Computed values

Compound	Space group	Functional	Remark	Total magnetic moment per atom [Bohr magnetons per atom]
As4 Ca8 Cd3 Mg1 Te6	P-3m1, No. 164	r²SCAN+rVV10	-	0.00
NdFeB4	Pbam	DFT (r2SCAN)	4f moments left out	0.28
Ca3 Cu1 Ni4 O15 Sr3	P1, No. 1	DFT (r2SCAN)	the magnetic order is undecided	0.04
Ca1 Ho2 Sb2 Se2 Sr1	I4/mmm, No. 139	DFT (r2SCAN)	4f moments left out	0.00